Simulation summary

GeSiCSn in Pm, neutral native silicon interstitial (Siᵢ), 24-atom cell; r²SCAN+SOC; density of states within about 0.4 eV of the Fermi level: 0.203 states/eV per atom
Hf₃NbN₄ in Pm3̄m, zirconium substitutional on hafnium (Zr_{Hf}), 8.33% Zr; DFT (PBE); density of states within about 0.4 eV of the Fermi level: 0.391 states/eV per atom
LiAuSn in P6₃/mmc, cadmium substitutional on gold (Cd_{Au}), 16.7% Cd; AM05; density of states within about 0.4 eV of the Fermi level: 0.277 states/eV per atom
TiWAl₆ in P4/mmm; revPBE; density of states within about 0.4 eV of the Fermi level: 0.353 states/eV per atom